Computed values

r2SCAN meta-GGA gives LaRhCuGaSn in P4/nmm a D(E_F) with spin-orbit interaction of 0.51 per eV per atom.
r2SCAN meta-GGA gives tetragonal La2Rh4SnSb3 in P-4m2 a G of 41.2 GPa, a Young's modulus of 111 GPa, a lateral contraction ratio ν of 0.35, a mass per unit volume of 8.97 g/cc, a K of 123 GPa and a universal elastic anisotropy (A_U) of 0.18.